Calculated properties

According to PBEsol, TiZrLu2O7 [Imma] has a ΔHf of -3.4 eV per atom.
According to rev-vdW-DF2, Bi3SbSeTe5 [Pm] has a ΔHf of -0.2 eV per atom.
At the HSE06 level, FeSeS [P2_13] shows a ΔHf of -0.3 eV per atom.
According to r2SCAN, Sc4AsSe4 [I4/m] has a ΔHf of -1.8 eV per atom.
At the PBEsol level, ordered Na2Mg0.5Zn0.5Cl2Br2 [Immm] shows a ΔHf of -1.6 eV per atom.
At the HSE06 level, ordered Ba0.5Ca0.5MgPH [Imma] shows a ΔHf of -0.9 eV per atom.
At the PBEsol level, ordered InGaSn0.5Ge0.5Te3 [Amm2] shows a ΔHf of -0.2 eV per atom.
At the SCAN level, SnPb3MgS5 [R3m] (remark: doubtful: it includes the strain energy of another functional's geometry) shows a ΔHf of -0.8 eV per atom.
According to vdW-DF2, CdCuCsSe2 [Cmme] has a ΔHf of -0.8 eV per atom.
At the PET-OMat-S (machine-learned potential) level, Si2GeC3 [Cm] shows a ΔHf of 0.0 eV per atom.
At the r2SCAN level, GaCuNiRh [F-43m] shows a ΔHf of -0.3 eV per atom.
At the PBEsol level, Hf3Zr3GaSb2 [P-62m] shows a ΔHf of -0.7 eV per atom.